Calculated properties

1. TaPd$_{2}$Cu (P4/mmm, no. 123): EAM (force field) min. optical phonon freq. at Γ (imag. as negative) 109.0 cm^-1
2. Ba$_{4}$GeBr$_{10}$ (I4/m, no. 87): HSE formation energy -2.07 eV/atom
3. PtAu (R-3m): MS-B86bl electronic DOS in a window of about ±0.2 eV centered on the Fermi energy 0.610 states/eV per atom, mean carrier speed at the Fermi energy 6.418 10⁵ m/s
4. BaBiS3 (Pm-3m): MACE-MPA-0 (machine-learned potential) bulk modulus B 50 GPa
5. MgFePd$_{6}$ (P4/mmm, no. 123): EAM (force field) bulk modulus B 157 GPa
6. Ti3Ag (Pm-3m): MACE-MPA-0 (machine-learned potential) (remark: without LO-TO splitting) highest-frequency Γ mode without LO–TO splitting 192 cm^-1
7. Ga$_{6}$P$_{2}$AsSb$_{3}$ (P3m1, no. 156), biaxially strained by +2% in the (0001) plane: GGA-PBEsol V/N 25.5 Å³ per atom
8. HfMn$_{2}$Sb$_{2}$ (I4/mmm, no. 139): r²SCAN electronic DOS in a window of about ±0.2 eV centered on the Fermi energy 0.533 states/eV per atom, spin polarization near E$_{F}$ -13.53 %, G$_{VRH}$ 25.54 GPa, modulus of elasticity (Hill average) 69.64 GPa, elastic tensor component C$_{11}$ 113.5 GPa, elastic tensor component C$_{12}$ 98.34 GPa
9. Sc$_{2}$AsSe (Pmmn, no. 59): HSE (remark: without LO-TO splitting) highest-frequency Γ mode without LO–TO splitting 275 cm^-1
10. Pb$_{3}$P$_{4}$ (P$\bar{4}$3m, no. 215): PBEsol+D3 (remark: doubtful: this method may have relaxed the cell to another structure than the given one) formation energy 0.27 eV/atom
11. CoNi$_{3}$Cu$_{4}$ (P$\bar{4}$m2, no. 115): LDA magnetization M 0.32 μB/atom
12. Fe3Pt2Pd3 (P-4m2): WC electronic DOS in a window of about ±0.2 eV centered on the Fermi energy 0.913 states/eV per atom, spin polarization near E$_{F}$ -52.37 %, maximum local spin moment 3.012 Bohr magnetons
13. Am2O2BrCl (P4mm): r²SCAN (remark: doubtful) calculated bandgap 0.00 eV
14. Pd$_{5}$AuSn$_{3}$ (P6$_{3}$/mcm, no. 193): HSE electronic DOS in a window of about ±0.4 eV centered on the Fermi energy 0.254 states/eV per atom, G$_{VRH}$ 42.66 GPa, modulus of elasticity (Hill average) 116.7 GPa, elastic tensor component C$_{11}$ 224.5 GPa, elastic tensor component C$_{12}$ 121.5 GPa, elastic tensor component C$_{13}$ 106.7 GPa
15. cubic perovskite KMnCl$_{3}$: HSE directional harmonic mean hole mass ⟨1/m$_{h}$*⟩⁻¹ 1.069 m0, maximum local spin moment 4.575 Bohr magnetons [experiment: KMnCl3 (orthorhombic, Pnma): ordered moment 3.78 μB (for Mn, 1.4 K)]
16. AlB$_{5}$N$_{6}$ (P3m1, no. 156), biaxially strained by -2.4% in the (10$\bar{1}$0) plane: r²SCAN V/N 6.4 Å³ per atom
17. RbZnAs (P6$_{3}$/mmc, no. 194): r2SCANh calculated bandgap 1.08 eV
18. CdHg$_{3}$Zn$_{3}$Te$_{7}$ (R3m, no. 160), biaxially strained by -2.4% in the (0001) plane: SG4 strain energy per atom 9.411 meV per atom, mean biaxial stress (tension positive) -1.957 GPa
19. Ru$_{9}$Al (P$\bar{6}$m2, no. 187): rSCAN electronic DOS in a window of about ±0.2 eV centered on the Fermi energy 0.777 states/eV per atom
20. V$_{2}$Rh$_{2}$In (I4/mmm, no. 139): MACE-MPA-0 (machine-learned potential) min. optical phonon freq. at Γ (imag. as negative) 80.99 cm^-1
21. FePdSe$_{4}$ (C2/m, no. 12), moments aligned ↑↑↓: rev-vdW-DF2 (remark: doubtful) total energy with respect to the ferromagnetically initialised state 18.76 meV per Fe atom
22. cubic Si$_{3}$N$_{4}$, biaxially strained by +3% in the (111) plane: r²SCAN threshold energy for strong absorption (10 per micrometer) 6.027 eV, spectral reflectance at 589 nm 15.06 %, RI at 589 nm 2.268, extinction coefficient κ (λ = 589 nm) 0.000, RI at 193 nm 2.900, extinction coefficient κ (λ = 193 nm) 0.254 [experiment: unstrained Si3N4 (amorphous): refractive index 2.05 (298 K)]
23. YGa$_{3}$ (I4/mmm, no. 139): HSE (remark: doubtful: it includes the strain energy of another functional's geometry) formation energy -0.52 eV/atom
24. SnSi$_{2}$O$_{6}$ (C222, no. 21), C222 chemical order, 33% hetero-pairs: r²SCAN V/N 15.9 Å³ per atom
25. Mn$_{6}$GaGe (P$\bar{6}$m2, no. 187): PBEsol+SOC electronic DOS in a window of about ±0.2 eV centered on the Fermi energy 0.893 states/eV per atom, maximum local spin moment 3.009 Bohr magnetons, highest atom-resolved orbital moment m$_{L}$ in absolute value 0.006 Bohr magnetons
26. ZnZr$_{3}$C$_{2}$ (P6$_{3}$/mmc, no. 194): GGA-PBEsol electronic DOS in a window of about ±0.4 eV centered on the Fermi energy 0.539 states/eV per atom
27. ScTi$_{2}$B$_{6}$ (P6/mmm, no. 191): r2SCAN+rVV10 formation energy -1.07 eV/atom
28. monoclinic benzene (C$_{6}$H$_{6}$), pressurized to 1 GPa: rVV10 conduction-band effective mass 1.25 m0
29. YV$_{2}$Al$_{4}$ (I4/mmm, no. 139), in the unit cell of YTi$_{2}$Al$_{4}$: PBEsol+DMFT maximum PM-phase persistent d-shell moment 0.664 Bohr magnetons, largest instantaneous d-shell moment m$_{inst}$ 2.091 Bohr magnetons, effective mass enhancement 1.521
30. B2 NiGa (Pm-3m): r2SCAN+SOC calculated bandgap 0.00 eV
31. In2Al6As7P (P3m1): GGA-PBEsol conduction-band effective mass 0.09 m0
32. ZrTaV$_{4}$ (Pmma, no. 51): PBEsol+DMFT maximum PM-phase persistent d-shell moment 0.305 Bohr magnetons, largest instantaneous d-shell moment m$_{inst}$ 1.910 Bohr magnetons, effective mass enhancement 1.201